Simulation summary

gas-phase reaction GaMe2(SMe) → GaMe2 + SMe / PBE0-D3(BJ) / Ga-S distance to the leaving ligand in the reactant 2.198 Å / total Wiberg-Mayer bond order to the leaving ligand 1.10 / relaxed force constant of the bond that breaks 203 N/m / Bader charge on the leaving ligand in the reactant -0.49 e / electronic dissociation energy to unrelaxed fragments 360 kJ/mol